Calculated properties

OFR2 predicts that Ba2Pd4As3Bi (C222) has a D(E) averaged from about 0.4 eV below to about 0.4 eV above EF of 0.563 states/eV per atom. r²SCAN+SOC predicts that ZrPt6Sn (P4/mmm) has a D(E) averaged from about 0.4 eV below to about 0.4 eV above EF of 0.293 states/eV per atom. HSE06 predicts that a C-on-N substitution in Zr3InN2 (P63/mmc) (1/12 substitution) has a D(E) averaged from about 0.4 eV below to about 0.4 eV above EF of 0.392 states/eV per atom. mBEEF gives Zr2GaN (P63/mmc) a D(E) averaged from about 0.4 eV below to about 0.4 eV above EF of 0.346 states/eV per atom.